Simulation summary

## zinc-blende ZnS in F-43m, +4.5% shear strain between [110] and [001]
DFT-r2SCAN results
energy relative to the unstrained cell: 6.225 meV/atom
shear stress: 2.297 GPa

## Mg₂SnPbS₂Se₂ in Cm, +1% uniaxial strain along [001]
DFT-PBEsol results
energy relative to the unstrained cell: 0.334 meV/atom
uniaxial stress, positive in tension: 0.476 GPa